substitutional nitrogen impurity (N_O) in an amorphous oxide of In and Ga in the atomic ratio 1:2, first shell of the O site before the defect is introduced: Ga at 1.78 Å, In at 2.05 and 2.12 Å; DD-PBE0 (remark: a learned potential made the glass; not checked against measurements, and a related check on crystals missed; one site in one model; includes a lasting rearrangement of the glass); (-1/+1) level's depth below the conduction band minimum: 1.70 eV; (-1/+1) level relative to the valence band maximum: 2.15 eV
bare TiN(100) surface, N atom (bonded to 3 Si, and to Ti of the surface) of intact adsorbed trisilylamine, coverage 0.86 × 10¹⁴ cm⁻²; RPBE ΔSCF on r²SCAN+rVV10 geometries (remark: its lab check passed, but had no case like this; at best metastable, as a reacted form is lower); N 1s binding energy (referenced to the Fermi level, calibrated to one measured line): 398.98 eV; binding energy offset of the nitrogen 1s photoemission peak from the substrate's own peak: 1.77 eV
methylated a-SiO₂ representing SiOCH, with surface densities of 2.8 nm⁻² for Si-CH₃ and 1.4 nm⁻² for OH, reaction O-H* + Ru(EtCp)(dmpd) → O-Ru(EtCp)* + Hdmpd (Ru(EtCp)(dmpd) = (2,4-dimethylpentadienyl)(ethylcyclopentadienyl)ruthenium) at a full inhibitor layer of (dimethylamino)trimethylsilane (bound by SiMe3(NMe2) + H* → SiC3H9* + C2H7N; 0.7 per nm²), 1.45 nm² supercell; r²SCAN+rVV10 (remark: not checked against measurements; one patch of a glass that a learned potential made; the slab may have a lower form); ΔE, separated reactants → adsorbed products: 0.10 eV; overall reaction energy, separated reactants to separated products: 1.77 eV
rutile (100) TiO₂/SnO₂ SL, 2/2 cation-layer stacking, stress-free Pc structure, axes of the ideal rutile cell; DFT (LDA) (remark: not checked against measurements); a-axis lattice constant: 4.650 Å; lattice constant b: 4.642 Å; c-axis length: 3.062 Å; V_cell/Z: 33.05 Å³
the reaction SiCl* → Cl* + Si* on Si-terminated PtSi(011) (axes b < a < c); rev-vdW-DF2 (remark: not checked against measurements); reaction energy relative to isolated adsorbed species, without coadsorbate interactions: -0.25 eV
gas-phase dissociative ionization e⁻ + SiH2(SMe) → SiH2 + SMe⁺ + 2 e⁻; r²SCAN-D4//ωB97X-D3(BJ) (remark: not checked against measurements); thermochemical threshold Eth(0 K): 12.09 eV
the aqueous cleavage of the Si-C bond of SiF3-CH3 (a cluster model of a low-k organosilicate) by acid hydrolysis with H3O⁺, 2 further explicit waters, etchant at 1 mol/L, associative path; ωB97M-V/SMD//B3LYP-D4 (remark: this method missed its lab check; probably too high, as the hydronium must stay beside the bond); in vacuo electronic energy contribution to the free energy of activation at 25 °C: 180.2 kJ/mol; continuum solvation correction ΔΔG_solv to the free-energy barrier at 25 °C: -38.2 kJ/mol; vibrational zero-point term in the activation Gibbs energy at T = 25 °C: -4.7 kJ/mol; thermal enthalpy correction to ΔG‡ (excluding ZPE) at 25 °C: -1.6 kJ/mol; entropic contribution (−TΔS‡) to the Gibbs free energy of activation at 25 °C: 50.7 kJ/mol
gas-phase reaction Ge(iPr-amd)2 + H2O → Ge(OH)(iPr-amd) + HiPr-amd, iPr-amd: N,N'-diisopropylacetamidinato; PBE0-D3(BJ) (remark: not checked against measurements); reaction enthalpy ΔHr at T = 298 K: -17.1 kJ/mol; reaction entropy ΔSr (298 K, 1 bar): 82 J/(mol K)
4H-carborundum, substitutional gold impurity at the silicon site (AuSi), at the h site of Si, total magnetic moment 1 μ_B for q = -2 and 0 μ_B for q = -3; HISS (remark: such values missed their lab check); reorganization energy in charge state -2, from the optimized geometry of charge state -3: 0.28 eV; Huang-Rhys parameter for charge state -2, from the relaxed geometry of charge state -3: 4.6; effective harmonic phonon energy of the q = -2 potential energy curve in the -2/-3 configuration coordinate diagram: 50 meV; reorganization energy in charge state -3, from the optimized geometry of charge state -2: 0.28 eV; Huang-Rhys parameter for charge state -3, from the relaxed geometry of charge state -2: 4.5; effective harmonic phonon energy of the q = -3 potential energy curve in the -2/-3 configuration coordinate diagram: 52 meV
MoOCl₄/RuAl(110), clean surface, intact molecule, surface coverage 1.00 nm^-2; r²SCAN+rVV10 (remark: at best metastable, as a reacted form is lower in r2SCAN+rVV10); largest Δd(Mo-O) on adsorption: 0.245 Å
surface reaction CO(a) → C(a) + O(a) on the Ir(211) facet; rev-vdW-DF2; transition-state C–O bond length for the bond being broken: 1.97 Å; absolute value of the transition-state imaginary frequency, frozen slab: 333 cm^-1; Q_ads^TS (Bader, net): -1.01 e; ZPE(TS) − ZPE(reactant state): -0.06 eV
Ta₂Si (ditantalum silicide) (No. 140), chlorine interstitial defect (Clᵢ); PBEsol + defect scattering theory (remark: not checked against measurements; spin-orbit coupling would change it); direction-averaged residual resistivity per atomic percent in the dilute limit: 54.7 μΩ cm per at.%
cubic aluminum monophosphide, substitutional fluorine impurity at the phosphorus site (FP), charge state +2, F relaxed off-center; DFT-PBEsol; smallest eigenvalue of the on-site force-constant matrix of F: 2.6 eV/Å²; on-site force constant of F along the intermediate principal axis: 3.6 eV/Å²; on-site spring constant k_max of fluorine in the direction of greatest stiffness: 6.6 eV/Å²
Mo(NH₃)(OH)* dissociation to Mo(NH₃)* + OH* on β-Mo₂N(001) (Mo/N termination); harmonic transition-state theory on rev-vdW-DF2 (remark: this method missed its lab check on barriers); log10 of the rate constant of the forward reaction in s⁻¹ at 200 °C: 5.9; log10 of the rate constant of the forward reaction in s⁻¹ at 300 °C: 7.2; log10 of the rate constant of the forward reaction in s⁻¹ at 400 °C: 8.1; lg(k_rev/s⁻¹) at 300 °C, site-normalised, unit coverages: 9.9
single F-for-O substitution in a low-density model of amorphous InGaZnO₄ at 5.53 g/cm³, O site, original bond lengths Zn–O 2.07 Å, In–O 2.09 Å, In–O 2.15 Å, Zn–O 2.17 Å; HSE06 (relaxed in HSE06) (remark: a learned potential made the glass; not checked against measurements; one site in one model); reaction energy ΔE for V_O (charge 0) + ½F₂ → filled site (charge +1) with EF at the conduction band minimum (negative if favourable): -4.06 eV; reaction energy ΔE for V_O (charge +2) + ½F₂ → filled site (charge +1) with EF at the conduction band minimum (negative if favourable): -4.43 eV
the gas-phase dissociative electron attachment e⁻ + pyridine → C5H4N (SMILES [c]1ccncc1) + H⁻; r²SCAN-D4//ωB97X-D3(BJ) (remark: not checked against measurements); thermochemical threshold Eth(0 K): 3.84 eV